Computed values

| Crystal | System | Theory | Remark | Bader charge of the attacked Si [e] | Bader charge of the leaving N [e] | Bader charge of the molecule's S [e] | Bader charge of the transferred H [e] |
|---|---|---|---|---|---|---|---|
| amorphous SiOCN with 11% H (modelled as Si40O40N18C10H14) | reaction Si-N + H2S → Si-SH + H-N of one molecule with one Si-N bond, at one 1.81 Å bond picked as typical, with the attacked Si bonded to 2 O and 2 N, and the leaving N to 3 Si at angles of 106° and 127° to the bond, at the transition state | r2SCAN+rVV10 | the glass is a bond-switching model | 2.96 | -2.11 | -0.40 | 0.41 |